MgNb2Si (Pmc21) | r²SCAN | density 5.53 g/cm³ | energy above competing phases 64 meV/atom | cohesive energy 5.24 eV/atom | states at Fermi level 0.39 per eV per atom
Y2Zr2O7 (Amm2, orthorhombic) | r²SCAN | density 5.58 g/cm³ | energy above competing phases 113 meV/atom | cohesive energy 7.31 eV/atom
MnAlBO5 (Pnnm, orthorhombic) | r2SCAN+U | density 3.72 g/cm³ | energy above competing phases 44 meV/atom
CoSb2Te5 (P-1, triclinic) | r2SCAN+rVV10 | density 6.56 g/cm³ | energy above competing phases 31 meV/atom | cohesive energy 3.01 eV/atom | states at Fermi level 0.22 per eV per atom
AlNbIrTe5 (P21/m, monoclinic) | r2SCAN+rVV10 | density 7.08 g/cm³ | energy above competing phases 101 meV/atom | cohesive energy 4.24 eV/atom | states at Fermi level 0.36 per eV per atom
PtAu2ZrO5 (P-1, triclinic) | r²SCAN | density 10.64 g/cm³ | energy above competing phases 138 meV/atom | cohesive energy 4.95 eV/atom
In5BiSe (Pm, monoclinic) | r2SCAN+rVV10 | density 7.21 g/cm³ | energy above competing phases 45 meV/atom | cohesive energy 2.79 eV/atom | states at Fermi level 0.33 per eV per atom
HfTi2Nb6WSe16 (P-6m2, hexagonal) | r2SCAN+rVV10 | density 6.99 g/cm³ | energy above competing phases 45 meV/atom | cohesive energy 5.27 eV/atom | states at Fermi level 0.21 per eV per atom
FeZrO4 (P21/c, monoclinic) | r2SCAN+U | density 5.33 g/cm³ | energy above competing phases 98 meV/atom
VO (C2/m, monoclinic) | r2SCAN+U | density 5.55 g/cm³ | energy above competing phases 25 meV/atom [expt.: VO (rock-salt, Fm-3m): density 5.758 g/cm³ (287 K)]
Sr3Y2P4 (C2/m, monoclinic) | r²SCAN | density 3.73 g/cm³ | energy above competing phases 55 meV/atom | cohesive energy 4.50 eV/atom
MnRuGa2 (Fm-3m, cubic) | r²SCAN | density 8.90 g/cm³ | cohesive energy 4.08 eV/atom | states at Fermi level 0.463 per eV per atom